{"formula": "[Ag(C5H7O2)(OH)]⁻ dissolved in water", "case": "linear, singlet, ligand bound by 1 C; ligand, in any protonation state: acetylacetonate", "xc": "B3LYP-D4/C-PCM with no outer waters", "Ag-C(ligand) coordination bond length [Å]": 2.200, "silver–hydroxide bond length [Å]": 2.100}